Simulation summary

Within optB88-vdW//rev-vdW-DF2, atomic nitrogen adsorbed on the Mo(110) surface at a cyclopentadienyl precoverage of 2.3 nm⁻² (cell cross-section 1.75 nm^2) (remark: the same calculation in rev-vdW-DF2 missed its lab check on clean surfaces) is found to have a formation energy (against NH3(g) and H2(g)) of -1.18 eV.
Within optB88-vdW//rev-vdW-DF2, Ti(CH3NCH2)(N(CH3)2) adsorbed on Al-terminated Al3Ti(110) precovered with 8.6 C per nm² (1.4 nm² cell) (remark: the same calculation in rev-vdW-DF2 missed its lab check on clean surfaces; the surface itself rearranges; the layer rearranges into a higher form than its reference, and a lower one may exist; the layer has a lower arrangement that the search missed; may include a further rebuilding of the surface) is found to have a formation energy (against Ti(s), CH4(g), NH3(g) and H2(g)) of 0.25 eV.
Within r²SCAN+rVV10//rev-vdW-DF2, cyclo[CCH$_{2}$CH$_{2}$CHCHCH$_{2}$CH$_{2}$CH] adsorbed on Ir(211) precovered with 3.7 O per nm² (cell cross-section 1.09 nm^2) (remark: the same calculation in rev-vdW-DF2 missed its lab check on clean surfaces) is found to have a formation energy (against CH4(g) and H2(g)) of 7.00 eV and a change in adsorption energy from the clean surface (positive if weaker) of 1.24 eV.
Within optB88-vdW//rev-vdW-DF2, CH$_{3}$CHI on CO-precovered Ru(0001) (9.8 CO/nm²) (cell cross-section 1.02 nm^2) (remark: the same calculation in rev-vdW-DF2 missed its lab check on clean surfaces; an adsorbed state may be short-lived) is found to have a formation energy (against CH4(g), HI(g) and H2(g)) of 1.15 eV and a change in adsorption energy from the clean surface (positive if weaker) of -0.85 eV.